Simulation summary

Calculations on the (110) MgWRh₂ surface in P4/mmm, #123 (10.1 Å thick film) with LDA yield a calculated energy gap of 0.00 eV.
Calculations on the (101) surface of Co5Pt4Ni4 in I4/m (10.2 Å film) with PBEsol yield a surface energy of 2.71 J m-2.
With r2SCAN-L, we obtain for B substituting for Te in rock-salt GaTe in Fm-3m (12.5% B) an electronic density of states near the Fermi level (within about 0.4 eV) of 0.283 states/eV per atom.
With rVV10, we obtain for neutral v_Ca in calcium iodide (CaI₂) in R3̄m, #166 (I-rich environment, 36 atoms per supercell) a formation energy E_f of 0.71 eV.